With LAK on r²SCAN geometries, we obtain for an O atom (bonded to 1 In, 1 Ga and 1 Zn; 3.69 Å from the defect) at an O vacancy (charge +2; the missing O was bonded to 3 In; nearest metals In at 2.4 Å, In at 2.6 Å, In at 2.9 Å, Zn at 3.1 Å and In at 4.0 Å) in amorphous InGaZnO4 of low density (4.75 g/cm³) (remark: such values missed their lab check; a learned potential made the glass) a ¹⁷O quadrupole coupling constant (C_Q) of 4.58 MHz.